Within ωB97X-D3(BJ), the product adduct in the gas-phase ligand-exchange reaction of TaH(CH₃)₂Cl₂ with AlH₃ to give TaH₂(CH₃)Cl₂ and AlH₂(CH₃) (calculated as a singlet) is found to have a Ta–C distance (bond broken in the reaction) of 3.76 Å, a Mayer bond order (MBO) of the Ta–C bond cleaved during the reaction of 0.02, an Al–H distance (bond broken in the reaction) of 1.71 Å, a Mayer bond order (MBO) of the Al–H bond cleaved during the reaction of 0.42, a r(Ta–H) for the bond made in the reaction of 1.90 Å and a Ta–H Mayer BO (bond made in the reaction) of 0.50. Within ωB97X-D3(BJ), the transition state of the gas-phase protolysis TaH3Cp2 + HCl → TaH3CpCl + CpH (on the singlet surface) is found to have a breaking Ta–C bond length of 2.42 Å, a Ta–C Mayer BO (bond being broken) of 1.39, a breaking H–Cl bond length of 2.19 Å, a H–Cl Mayer BO (bond being broken) of 0.10, a forming Ta–Cl bond length of 3.38 Å and a Mayer bond order of the forming Ta-Cl bond of 0.28. the product complex of the gas-phase protolysis TaCp(CO)4 + PH3 → Ta(PH2)(CO)4 + CpH (singlet) was studied in ωB97X-D3(BJ), where its Ta–C distance (bond broken in the reaction) equals 2.31 Å, its Mayer bond order (MBO) of the Ta–C bond cleaved during the reaction equals 2.17, its H–P distance (bond broken in the reaction) equals 4.66 Å, its Mayer bond order (MBO) of the H–P bond cleaved during the reaction equals 0.00, its r(Ta–P) for the bond made in the reaction equals 2.61 Å and its Ta–P Mayer BO (bond made in the reaction) equals 0.91.